DFT results

CsLiSO$_{3}$·2H$_{2}$O [Cm, No. 8]; r2SCAN meta-GGA; E$_{form}$ -1.48 eV atom⁻¹
SrCu$_{2}$GeS$_{4}$ [Ama2, No. 40]; GGA-PBE; E$_{form}$ -0.80 eV atom⁻¹
HoAu4 [I4/m]; GGA-PBE; E$_{form}$ -0.61 eV atom⁻¹
Co$_{3}$InC [Pm-3m, No. 221]; r2SCAN meta-GGA; E$_{form}$ 0.10 eV atom⁻¹
Cs$_{3}$RbSn [R-3m, No. 166]; r2SCAN meta-GGA; E$_{form}$ -0.03 eV atom⁻¹
Cs$_{2}$PdAs$_{2}$ [Cmcm, No. 63]; r²SCAN+rVV10; E$_{form}$ -0.66 eV atom⁻¹
YbPtIn [Pnma, No. 62]; r2SCAN meta-GGA; E$_{form}$ -1.03 eV atom⁻¹
Nd$_{2}$(O$_{2}$)$_{3}$ [P6/m, No. 175]; r2SCAN meta-GGA; E$_{form}$ -2.00 eV atom⁻¹